1. NaAlTa(PO4)3 (No. 161): r²SCAN number of electrons in occupied 2p states per O atom 5.0, mean energy of the filled oxygen 2p states measured from the valence band edge -3.19 eV